DFT-r2SCAN predicts that H solute at the Σ7(0001) twist GB in hcp Ru (0.75 solute atoms per nm²) (remark: this method missed its lab check) has an E_seg at the most stable site (reference: most stable site in bulk Ru, negative = bound) of -0.21 eV.